{"compound": "TiN on 2.75 nm HfO2 and 0.4 nm SiO2, cap plane with 2 Al, oxygen plane with 3 vacant, contact plane with 4 vacant", "method": "Tsu-Esaki tunnelling with the PBEsol/HSE06 barrier and PBEsol band mass", "log₁₀ of the gate current density Jg [A/cm²]": -12.7}
{"compound": "WC/HfO₂ (2.8 nm)/SiO₂ (0.4 nm) gate stack with 1 N in the oxygen plane and 2 Mo plus 2 Pt in the contact plane", "method": "Tsu-Esaki tunnelling with the PBEsol/HSE06 barrier and PBEsol band mass", "log₁₀ of the gate current density Jg [A/cm²]": -10.7}